Simulation summary

With LAK on r2SCAN geometries, we obtain for an O atom (bonded to 2 In and 1 Zn; 3.65 Å from the defect) at an O vacancy holding one H (charge -1; as H on metal; the missing O was bonded to 2 In and 1 Zn; nearest metals In at 1.9 Å, In at 2.0 Å, In at 2.6 Å, Ga at 3.2 Å and Ga at 3.3 Å) in amorphous InGaZnO4 (cooled at 270 K/ps) (remark: such values missed their lab check; a learned potential made the glass; metals trap two of the electrons, and in HSE06 such forms are almost never as stable as charge +1; includes a lasting rearrangement of the glass) a ¹⁷O quadrupolar coupling constant C_Q of 3.77 MHz.